Simulation summary

HSE predicts that the (010) surface of InAl2AsSb2 (Imm2) (12.9 Å film) has a surface energy of 0.60 J/m². HSE gives the (111) Ni8N surface (#225) (4.1 Å thick film) (remark: doubtful: it includes the strain energy of another functional's geometry) a surface energy of 1.31 J/m².